Q: What does DFT-r2SCAN give for interstitial Fe in diamond-cubic Ge (space group Fd-3m) (charge +1, 3 unpaired electrons) (remark: rough, as its electronic state depends on the k-points; rough, as an atom is too loosely held to be harmonic)?
A: The Fe–Ge stretching force constant for the 10th nearest Ge atom is 1.0 eV/Å².